DFT results

compound; case; functional; remark; quadrupole coupling C_Q of ⁶⁷Zn [MHz]
low-density a-InGaZnO₄ (ρ = 5.53 g/cm³); Zn atom (bonded to 5 O at 1.94 to 2.29 Å), defect-free, quenched sample 1; LAK on r2SCAN geometries; "such values missed their lab check; a learned potential made the glass; the sign means little, as η is near 1"; 15.3